Au8ZnIn2 (Immm); r²SCAN; bare plasma frequency ωpl 6.93 eV; root-mean-square Fermi velocity 11.3 ×10⁵ m/s; bulk resistivity × electron mean free path 12.0 ×10⁻¹⁶ Ω m²; plasma frequency along the direction where it is lowest 5.94 eV; largest intraband plasma frequency 7.74 eV; electrical resistivity times electron mean free path (ρ·λ) for transport along the best axis 9.81 ×10⁻¹⁶ Ω m²
Ti₂Ru₅SiB₂ (#127); r²SCAN; bare plasma frequency ωpl 3.39 eV; root-mean-square Fermi velocity 3.49 ×10⁵ m/s; bulk resistivity × electron mean free path 16.6 ×10⁻¹⁶ Ω m²; plasma frequency along the direction where it is lowest 2.11 eV; largest intraband plasma frequency 5.05 eV; electrical resistivity times electron mean free path (ρ·λ) for transport along the best axis 8.42 ×10⁻¹⁶ Ω m²
Fe₆AlSn (#123); r²SCAN; bare plasma frequency ωpl 5.74 eV; root-mean-square Fermi velocity 5.78 ×10⁵ m/s; bulk resistivity × electron mean free path 10.9 ×10⁻¹⁶ Ω m²; plasma frequency along the direction where it is lowest 5.49 eV; largest intraband plasma frequency 5.86 eV; electrical resistivity times electron mean free path (ρ·λ) for transport along the best axis 9.88 ×10⁻¹⁶ Ω m²
Ti₈Ni₃Ru (#123); r²SCAN; bare plasma frequency ωpl 3.87 eV; root-mean-square Fermi velocity 3.42 ×10⁵ m/s; bulk resistivity × electron mean free path 11.7 ×10⁻¹⁶ Ω m²; plasma frequency along the direction where it is lowest 2.67 eV; largest intraband plasma frequency 4.35 eV; electrical resistivity times electron mean free path (ρ·λ) for transport along the best axis 9.26 ×10⁻¹⁶ Ω m²